Computed values

G0W0@r2SCAN, with spin-orbit coupling where it matters, at 300 K gives B1 lead telluride an electron DOS effective mass (G0W0) of 0.17 m0.

G0W0@r2SCAN, with spin-orbit coupling where it matters, at 300 K predicts that HfTeO5 (space group C2/c) (start: r²SCAN, carriers: electrons) has an electron DOS effective mass (G0W0) of 0.62 m0.

G0W0@r2SCAN, with spin-orbit coupling where it matters, at 300 K gives tetragonal Li2ZnSiTe4 (space group I-42m) an electron DOS effective mass (G0W0) of 0.49 m0.

G0W0@r2SCAN, with spin-orbit coupling where it matters, at 300 K predicts that hexagonal perovskite Ba5Ta4O15 has an electron DOS effective mass (G0W0) of 1.58 m0.

G0W0@r2SCAN, with spin-orbit coupling where it matters, at 300 K predicts that monoclinic AlNbO4 (space group C2/m) has an electron DOS effective mass (G0W0) of 3.84 m0.

G0W0@r2SCAN, with spin-orbit coupling where it matters, at 300 K predicts that tetragonal Ag2MgSiTe4 (space group I-42m) has an electron DOS effective mass (G0W0) of 0.16 m0.

G0W0@r2SCAN, with spin-orbit coupling where it matters, at 300 K gives M'-LuTaO4 (space group P2/c) an electron DOS effective mass (G0W0) of 3.74 m0.

G0W0@r2SCAN, with spin-orbit coupling where it matters, at 300 K predicts that YTa3O9 (space group P21/m) has an electron DOS effective mass (G0W0) of 1.49 m0.

G0W0@r2SCAN, with spin-orbit coupling where it matters, at 300 K gives In4Te3 (space group Pnnm) an electron DOS effective mass (G0W0) of 0.23 m0.

G0W0@r2SCAN, with spin-orbit coupling where it matters, at 300 K predicts that Cd5TeSe4 (space group P3m1) has an electron DOS effective mass (G0W0) of 0.12 m0.

G0W0@r2SCAN, with spin-orbit coupling where it matters, at 300 K gives orthorhombic BiInTe (space group Pbam) (start: r²SCAN, carriers: electrons) an electron DOS effective mass (G0W0) of 0.15 m0.

G0W0@r2SCAN, with spin-orbit coupling where it matters, at 300 K predicts that Ag2SiO3 (space group P212121) has an electron DOS effective mass (G0W0) of 0.48 m0.

G0W0@r2SCAN, with spin-orbit coupling where it matters, at 300 K gives LaTaO4 (space group Cmc21) an electron DOS effective mass (G0W0) of 4.47 m0.

G0W0@r2SCAN, with spin-orbit coupling where it matters, at 300 K predicts that ThTa2O7 (space group C2/m) has an electron DOS effective mass (G0W0) of 2.07 m0.

G0W0@r2SCAN, with spin-orbit coupling where it matters, at 300 K gives orthorhombic silver indium sulfide an electron DOS effective mass (G0W0) of 0.16 m0.

G0W0@r2SCAN, with spin-orbit coupling where it matters, at 300 K predicts that orthorhombic BiInSe (space group Pnma) has an electron DOS effective mass (G0W0) of 0.22 m0.

G0W0@r2SCAN, with spin-orbit coupling where it matters, at 300 K predicts that monoclinic Ag2HgSnTe3S (space group Cm) has an electron DOS effective mass (G0W0) of 0.10 m0.

G0W0@r2SCAN, with spin-orbit coupling where it matters, at 300 K predicts that monoclinic CsTeSe3 (space group P21/c) has an electron DOS effective mass (G0W0) of 1.07 m0.

G0W0@r2SCAN, with spin-orbit coupling where it matters, at 300 K predicts that rhombohedral BaTiO3 (space group R3m) has an electron DOS effective mass (G0W0) of 3.44 m0.

G0W0@r2SCAN, with spin-orbit coupling where it matters, at 300 K predicts that rhombohedral CaHgO2 (space group R-3m) (start: r²SCAN, carriers: electrons) has an electron DOS effective mass (G0W0) of 2.41 m0.